Simulation summary

Task: estimate the r2SCAN+rVV10 result for monoclinic KBrCl₂ (space group P2₁/c, #14).
Answer: calculated minimum direct band gap 2.81 eV

Task: estimate the hybrid DFT (HSE06) result for monoclinic K₃CeY₂Se₆ (space group C2/m, #12).
Answer: calculated minimum direct band gap 3.12 eV